First-principles data

The N-Mg pair (N_O–Mg_Zr) in baddeleyite (ZrO2) (charge 0, spin 1/2, on the O site with 3 Zr at a mean 2.09 Å, about C1 symmetry, nucleus: O with 3 Zr at 2.15 to 2.22 Å and 1 Mg at 2.28 Å, 2.68 Å from the atom with the most spin) was studied in PBEsol on HSE06 geometries, where its isotropic ¹⁷O HFCC equals -6.50 MHz, its ¹⁷O anisotropic hfi parameter (A∥ − a)/2 equals -3.71 MHz and its spin-up minus spin-down electron count in the atom's Voronoi cell equals 0.023 electrons. Within HSE06, polar orthorhombic ZrO2 (space group Pca2_1) with 6.25% of the cations replaced by Ca and 12.5% by Nb (stress-free, one quasi-random Zr26Nb4Ca2O64 cell, single domain, axis 1 the long one and 3 along the polarization as counted from fluorite) (remark: not checked against measurements) is found to have an elastic stiffness coefficient c11 (Voigt notation) of 283 GPa, an elastic stiffness coefficient c22 (Voigt notation) of 375 GPa, an elastic stiffness coefficient c33 (Voigt notation) of 379 GPa, an elastic stiffness coefficient c23 (Voigt notation) of 124 GPa, an elastic stiffness coefficient c13 (Voigt notation) of 83 GPa and an elastic stiffness coefficient c12 (Voigt notation) of 105 GPa. HF2⁻-induced rupture of the Si–Si bond in the model SiGe cluster Si(OH)3-Si(SiH3)(GeH3)2 in water (3 further explicit waters, etchant at 1 mol/L, associative path) was studied in PBE0-D3(BJ)/SMD//B3LYP-D4 (remark: this method missed its lab check), where its ΔG‡ at 25 °C (maximum rise in G from the reactants or any prior minimum) equals 56.7 kJ/mol and its common logarithm of the transition-state theory (TST) rate per bond per second in 1 molar etchant at 25 °C equals 2.9. SiHCl3 on the rutile TiO2 (110) surface, bare (coverage 0.87 per nm², intact) was studied in r²SCAN+rVV10 (remark: not checked against measurements; depends on the slab's thickness; at best metastable, as a reacted form is lower in r2SCAN+rVV10), where its adsorption energy, defined as E(adsorbate/surface) − E(surface) − E(free adsorbate) equals -0.82 eV. The reaction Zn (adatom) + Al (top layer) → Zn (top layer) + Al (adatom) (incorporation of an adatom) on bare AlAs(110) (1.36 nm² cell) was studied in r²SCAN+rVV10, where its mean length of the Zn atom's bonds to the host (as an adatom) equals 2.56 Å and its mean length of the Zn atom's bonds to the host (in the top layer) equals 2.47 Å. Within transition-state theory on RPBE//r²SCAN+rVV10, the etch step *NbF4 + *F → NbF5(g) (the Nb is an adatom, and takes F from the terrace) on Nb(110) with 0.8 F/nm² on the terrace (1.23 nm² cell) (remark: not checked against measurements; a higher saddle may lie on the way; the products lie above the transition state) is found to have a log10(k/s⁻¹) for barrier crossing at 25 °C of -2.2, a log10(k/s⁻¹) for barrier crossing at 250 °C of 4.1 and a log10(k/s⁻¹) for barrier crossing at 600 °C of 7.5. Within RPBE, Ta segregant at the Al-terminated Ir(111)/α-Al2O3(0001) coincidence interface (one solute atom per 0.77 nm², matched at 3:1 surface cells, rotated by 30°, Al2O3 strained by -1.1% and -1.1%) (remark: the same calculation in r2SCAN missed its lab check; an idealized interface, with no sites tried inside the Al2O3; the cell's two interfaces act on each other across the thin layer) is found to have a solute-induced change in the work of separation per solute atom in the Rice-Wang model, solute on the Ir side after fracture (negative = embrittling) of 0.06 eV. Within r²SCAN ΔSCF on r²SCAN+rVV10 geometries, a Cl atom (bonded to Hf of the surface) of reacted HCl (split into Cl (on Hf) and H (on O)) on amorphous HfO2 surface with F at an areal density of 6.7 atoms/nm² (coverage 0.84 per nm²) (remark: not checked against measurements; one small patch, and a learned potential made the glass; the surface is metastable, as it has a lower form; other products may be lower) is found to have a Cl 2p3/2 binding energy shift relative to Cl bonded to H in gas-phase HCl of -4.04 eV, an initial-state term of ΔE_B(Cl 2p3/2) relative to Cl attached to H in HCl gas of -1.53 eV and a core-hole screening part of the Cl 2p3/2 CLS relative to Cl bonded to H in an isolated HCl molecule of -2.51 eV.